Calculated properties

crystal & symmetry & system & method & remark & result \\
\hline
fluorinated m-ZrO$_{2}$ (001) surface, bridging F density 7.5 nm⁻², following replacement of 3.7 O nm⁻² at 2 F per O & - & reaction O(surface) + F2(g) → 2 F(surface) + 1/2 O2(g), 1.07 nm² cell & rev-vdW-DF2//r2SCAN+rVV10 & not checked against measurements & mean reaction energy (from zero up to this coverage) -4.51 eV \\
PtAl$_{2}$ intermetallic & Fm$\bar{3}$m & isolated 1.88 nm thick (110) slab, 9 atomic layers & DFT-r2SCAN & not checked against measurements & excess energy over the bulk crystal (0 K) 0.171 eV/atom; excess energy per nominal surface area (0 K) 1.50 J/m² \\
cubic BN & - & C$_\text{N}$–Vac$_\text{N}$ pair, charge +1, spin 1/2, about Cs symmetry, nucleus: B with 1 C at 1.49 Å and 2 N at 1.50 Å, 2.94 Å from the atom with the most spin & DFT-HSE06 & - & quadrupole coupling eQVzz/h of ¹¹B 4.06 MHz; field-gradient asymmetry η 0.56; net spin on the atom (in its Voronoi cell) 0.092 electrons; net s spin on the atom (in its PAW sphere) 0.002 electrons; net p spin on the atom (in its PAW sphere) 0.029 electrons \\
reaction SiCH3* → CH3* + Si* on Si-terminated HfSi(210) (axes b < c < a) & - & - & RPBE//rev-vdW-DF2 & not checked against measurements & reaction energy (each species adsorbed separately) 0.41 eV \\
amorphous oxide of In and Ga in the atomic ratio 3:1 & - & O atom (bonded to 2 In and 1 Ga; 3.94 Å from the defect) at an O vacancy (charge 0; the missing O was bonded to 2 In and 1 Ga; nearest metals In at 1.9 Å, In at 2.1 Å, Ga at 2.1 Å, In at 3.4 Å and In at 3.5 Å) & LAK on r2SCAN geometries & such values missed their lab check; a learned potential made the glass; it may ionize in a larger cell & quadrupole coupling C_Q of ¹⁷O 5.05 MHz \\
a 6-atom Re cluster on bare ZrN(100) & - & lowest heaped or upright form & r2SCAN+rVV10 & the program warned about an electronic state & shortest Re-Re distance within the cluster 2.35 Å; shortest distance to a surface N atom 2.05 Å; net Bader charge on the cluster -1.27 e; net Hirshfeld spin moment on the cluster 0.8 μB; adhesion energy against the free cluster frozen in this shape (positive if bound) 14.19 eV \\
unsupported (111) nanosheet comprising 5 cationic layers of orthorhombic Pca21-Hf$_{0.5}$Zr$_{0.5}$O$_{2}$ & - & polar axis c, Hf and Zr in alternate planes, with 4 × (O replaced by 2 F) on each face per 45 Å² cell & r2SCAN on r2SCAN+rVV10 geometries & not checked against measurements; includes the effect of the field from its faces' net charge & excess energy per surface area (mean of both faces, relative to the crystal and free HF and H2O at 0 K) -1.189 J/m²; energy relative to the bulk monoclinic (P21/c) phase and free HF and H2O at 0 K -282.2 meV per cation \\
Zn$_{2}$SnO$_{4}$ (P$_{4122}$) with substitutional F_O on 1.56% of O sites, 7.7×10²⁰ /cm³ & - & periodic array of neutral dopants, site beside 3 Zn and 1 Sn, at the undoped r2SCAN lattice, site symmetry 1 & DFT-r2SCAN & not checked against measurements; another form is close in energy, and other methods may prefer it & change from spin-orbit coupling in the Fermi level's depth in the band (undoped host with as many electrons in rigid bands) 0.000 eV \\
amorphous In-Ga-Zn oxide (In:Ga:Zn = 1:1:4) & - & metal with a share of the trapped electrons at interstitial H (charge -1; with two electrons trapped on metals) & HSE06 on r2SCAN geometries & such values missed their lab check, which had only other elements; a learned potential made the glass; some sites may ionize in a larger cell; some sites aren't minima in HSE06; some sites include a lasting rearrangement of the glass; most sites are probably less stable than at charge +1 & size of the quadrupole coupling C_Q of ¹¹⁵In (mean over the 3 sites where it's bonded to 5 O) 292 MHz \\
TiN(001)/amorphous ZrO$_{2}$/TiN(001) with an excess of 5.2 O atoms nm⁻² & - & O atom (bonded to 3 Zr at 2.14 to 2.18 Å; 2.4 Å from the defect's centre; 3.9 Å into the amorphous ZrO2 from the electrode's outer plane) at an O vacancy (1.9 Å into the amorphous ZrO2 from the electrode's outer plane) in a stack & LAK ΔSCF on r2SCAN geometries & atoms' shifts narrowly missed their lab check; one small model of the interface; a lower structure may be missing; the shift's zero is unsure by a few tenths of an eV & core-level O 1s binding-energy shift (relative to the mean line 3 to 5.5 Å from the metal in the amorphous ZrO2 without the defect) 0.03 eV \\
NiGe & Pnma & MnP-type structure, axes b < a < c, in shear on (010) along [100], other stresses relaxed & DFT-r2SCAN & - & true shear stress (at 18.6% shear strain) 15.0 GPa; true shear stress (at 21% shear strain) 14.5 GPa \\
chd adsorbed on Rh(111) precovered with 2.5 Me-amd per nm² & - & 1.57 nm² cell, Me-amd: N,N'-dimethylacetamidinate, chd: 1,3-cyclohexadiene & r2SCAN+rVV10//rev-vdW-DF2 & the same calculation in rev-vdW-DF2 missed its lab check on clean surfaces; the slab's lower magnetic state isn't used & adsorption energy (negative if bound) -2.25 eV \\
two-Si-coordinated N dangling bond with extra H near the interface of Si$_{3}$N$_{4}$ and the polar faces of Al$_{0.25}$Ga$_{0.75}$N & - & 2.6 Å into the amorphous Si3N4 from interface 2, the N face, (000-1), of Al0.25Ga0.75N against Si3N4 & DFT-r2SCAN & one site in one model; a lower structure may be missing; a form with H as a separate proton is probably lower; not checked against measurements & binding energy (positive if bound) relative to a free H atom (charge 0 before and after) 4.10 eV; binding energy (positive if bound) relative to a free H atom (Fermi level at the VBM of Al0.25Ga0.75N) 2.74 eV \\
bare tetragonal SrTiO3(001), SrO-ended & - & ordered monolayer of the sulfonic acid C4H10O3S (R-SO3H → RSO3* + H*, R = butyl, H* on a surface anion), 4.95 molecules per nm², 3 per cell & optB88-vdW on rev-vdW-DF2 geometries & not checked against measurements & reaction energy per molecule (from the uncoated surface and the gas, negative if favourable) -3.02 eV \\
amorphous 1:3:6 indium-gallium-zinc oxide & - & Ga atom (bonded to 4 O; 3.96 Å from the defect) at an O vacancy with one H 2.4 Å away (charge -1; as H on metal; the missing O was bonded to 2 In, 1 Ga and 1 Zn; the metals nearest to the vacant site are In at 1.7 Å, Ga at 1.9 Å, Zn at 2.3 Å, In at 2.6 Å and Zn at 3.4 Å) & DFT-r2SCAN & such values missed their lab check; a learned potential made the glass; it may ionize in a larger cell; metals trap two of the electrons, and in HSE06 such forms are almost never as stable as charge +1 & quadrupole coupling C_Q of ⁷¹Ga -25.6 MHz; field-gradient asymmetry η 0.82 \\
bare Ge(001) slab with the (2×1) reconstruction & - & band of the wag of SiH2 bonded to C and Ge (mixed with the rock of CH3 bonded to Si; Si-C stretch of CH3 bonded to Si; one mode per cell) at the reacting site after the step SiH3CH3(g) → SiH2CH3* + H* (at the two atoms of one dimer (bare Ge and bare Ge)), 2.6 nm² cell & DFT-PBEsol & not checked against measurements; the product may have lower forms & infrared intensity (per cell, field normal to the surface) 11 km/mol \\
bilayer of GaSe-type Ga2SSe (Se-Ga-Ga-S from the bottom) on GaS in AbbA BaaB stacking & - & sites lettered from the bottom, anions in capitals, strained to a common lattice & DFT (LDA) & not checked against measurements & interlayer spacing between the facing atomic planes 3.111 Å; electrostatic potential step (vacuum above minus below) -198.0 mV; interlayer shear mode of rigid layers 15.0 cm-1; interlayer breathing mode of rigid layers 29.3 cm-1 \\
amorphous oxide of In and Zn in the atomic ratio 1:1 & - & O atom (bonded to 2 In and 2 Zn at 1.99 to 2.17 Å), defect-free, quenched sample 6 & LAK on r2SCAN geometries & such values missed their lab check; a learned potential made the glass; the sign means little, as η is near 1 & quadrupole coupling C_Q of ¹⁷O -2.50 MHz \\
gas-phase dissociative electron attachment e⁻ + PMe2(OiPr) → PMe2⁻ + OiPr & - & - & ωB97M-V//ωB97X-D3(BJ) & not checked against measurements & thermochemical threshold energy at 0 K 3.10 eV \\
Si$_{2}$Cl$_{6}$ adsorbed on the clean Pd(111) surface & - & coverage 0.95 per nm², intact & rev-vdW-DF2 & the same calculation in r2SCAN+rVV10 missed its lab check; at best metastable, as a reacted form is lower in r2SCAN+rVV10 & adsorption energy (negative if bound) -0.82 eV \\
Al & Fm$\bar{3}$m & Ni$_\text{Al}$ center & PBEsol on r2SCAN geometries & not checked against measurements & solution energy (against bulk Ni) -0.81 eV \\
reaction Mo(NH3)Cp2* → Mo(NH2)Cp2* + H* on Mo/N-terminated β-Mo2N(001) & - & - & harmonic transition-state theory on optB88-vdW//rev-vdW-DF2 & the same calculation in rev-vdW-DF2 missed its lab check on barriers; an adsorbate's ring lies on the surface, and has nearly left its metal & log10 of the forward rate constant in s⁻¹ (200 °C) 5.2; log10 of the forward rate constant in s⁻¹ (300 °C) 6.4; log10 of the forward rate constant in s⁻¹ (400 °C) 7.2; log10 of the backward rate constant in s⁻¹ (300 °C, per site at unit coverages) -0.1 \\
gaseous IrCp(PF3) & - & name: (cyclopentadienyl)(trifluorophosphine)iridium & G0W0@ωB97X-D3(BJ)//ωB97X-D3(BJ) & not checked against measurements; a ground state's spin is unsure & binding energy of occupied level 19 (counted from the highest, with levels of like energy grouped) 15.7 eV; binding energy of occupied level 20 (counted from the highest, with levels of like energy grouped) 16.9 eV; binding energy of occupied level 21 (counted from the highest, with levels of like energy grouped) 18.2 eV; binding energy of occupied level 22 (counted from the highest, with levels of like energy grouped) 18.5 eV; binding energy of occupied level 23 (counted from the highest, with levels of like energy grouped) 18.6 eV; binding energy of occupied level 24 (counted from the highest, with levels of like energy grouped) 18.7 eV \\
hydroxylated monoclinic HfO$_{2}$($\bar{1}$11) (2.3 terminal and 2.3 bridging OH per nm²) with OH replaced by Br at 3.1 per nm² & - & recoil ejection of Br from the surface, kick along the outward normal to the Br atom, which has 2 Br-Hf bonds to the surface and lies 0.29 Å below the highest atom, 1.31 nm² cell at 0 K & DFT-r2SCAN & not checked against measurements & frozen-atom removal energy (to take neutral Br far away with every atom frozen) 5.12 eV \\
zinc-blende GaAs & - & C$_\text{i}$ center, in its lowest form at each charge & DFT-HSE06 & - & change in formation energy at a hydrostatic volume change of -1.5% (charge +1, Fermi level at the valence band top) 101 meV; change in formation energy at a hydrostatic volume change of +1.5% (charge +1, Fermi level at the valence band top) -99 meV; change in formation energy at -2% biaxial strain in the (001) plane in the most favourable orientation (charge +1, Fermi level at the valence band top) -93 meV; change in formation energy at +2% biaxial strain in the (001) plane in the most favourable orientation (charge +1, Fermi level at the valence band top) -176 meV; change in formation energy at -1% strain under uniaxial stress along [110] in the most favourable orientation (charge +1, Fermi level at the valence band top) -33 meV; change in formation energy at +1% strain under uniaxial stress along [110] in the most favourable orientation (charge +1, Fermi level at the valence band top) -45 meV \\
amorphous In-Ga-Zn oxide (In:Ga:Zn = 1:2:1) & - & metal with a share of the trapped electrons at interstitial H (charge -1; with two electrons trapped on metals) & r2SCAN ΔSCF & not checked against measurements; a learned potential made the glass; without the cell's charged background, about 0.2 eV higher per unit of positive charge; some sites may ionize in a larger cell; most sites include a lasting rearrangement of the glass; most sites are probably less stable than at charge +1 & core-level Ga 2p binding-energy shift (relative to its element's mean in the defect-free film, mean over 17 sites where that is Ga) -0.46 eV; core-level Ga 2p binding-energy shift (relative to its element's mean in the defect-free film, lowest of 17 sites where that is Ga) -1.13 eV; core-level Ga 2p binding-energy shift (relative to its element's mean in the defect-free film, highest of 17 sites where that is Ga) 0.04 eV; core-level In 3d binding-energy shift (relative to its element's mean in the defect-free film, mean over 27 sites where that is In) -0.40 eV; core-level In 3d binding-energy shift (relative to its element's mean in the defect-free film, lowest of 27 sites where that is In) -0.90 eV; core-level In 3d binding-energy shift (relative to its element's mean in the defect-free film, highest of 27 sites where that is In) 0.35 eV \\
fluorite CaF$_{2}$ & - & Pt$_\text{i}$ center & r2SCAN with HSE06 band edges & a lower state may be missing; spin-orbit coupling matters here, and is left out; less sure for a partly filled d or f shell; the host's gap may be too narrow & transition level above valence band (+1/0) 4.71 eV; transition level below conduction band (+1/0) 4.73 eV; transition level above valence band (0/-2) 6.41 eV; transition level below conduction band (0/-2) 3.04 eV \\
beta-Ga$_{2}$O$_{3}$ & C2/m & Se$_\text{O}$ center, threefold (two octahedral Ga neighbors) O site, charge +2, Se relaxed off the site, no free-carrier scattering, 1e20 defects/cm³, averaged over directions & r2SCAN + T-matrix and Boltzmann transport & this method missed its lab check on dopants that give free carriers; the defect's scattering is probably a little low; probably a little high, from the phonon mesh & reduction of the lattice thermal conductivity at 300 K 29 %; added thermal resistivity at 300 K 22 m K/kW \\
A-La$_{2}$O$_{3}$ & - & F$_\text{O}$–Ge$_\text{La}$ pair, charge +1, spin 1/2, on the O site with 6 La at a mean 2.73 Å, about Cs symmetry, nucleus: La with 7 O at 2.34 to 2.70 Å, 3.48 Å from the atom with the most spin & PBEsol on HSE06 geometries & this charge is never the stable one & net spin on the atom (in its Voronoi cell) 0.007 electrons \\
sapphire (Al$_{2}$O$_{3}$) & - & Zr$_\text{Al}$–Zr$_\text{Al}$ pair, charge -2, atom: O with 2 Al at 1.72 to 1.81 Å and 2 Zr at 2.11 to 2.13 Å, 2.1 Å from the defect & DFT-r2SCAN & - & Bader charge of O (ground state) -1.56 e; change in the Bader charge of O (from the perfect crystal) 0.11 e \\
amorphous In-Ga oxide (In:Ga = 1:1) & - & defect-free, quenched sample 8 & HSE06 ΔSCF on r2SCAN geometries & such values missed their lab check; a learned potential made the glass & change in the mean binding-energy difference O 1s less In 3d (relative to crystalline In2O3) 0.19 eV; change in the mean binding-energy difference O 1s less Ga 2p (relative to crystalline β-Ga2O3) -0.30 eV \\
amorphous oxide of In and Ga in the atomic ratio 2:1 & - & In atom (bonded to 5 O; 2.83 Å from the defect) at an O vacancy (charge +2; the missing O was bonded to 2 In and 1 Ga; nearest metals Ga at 1.9 Å, In at 2.5 Å, In at 2.8 Å, In at 3.2 Å and In at 3.6 Å) & LAK on r2SCAN geometries & such values missed their lab check, which had only other elements; a learned potential made the glass; includes a lasting rearrangement of the glass & quadrupole coupling C_Q of ¹¹⁵In 195 MHz \\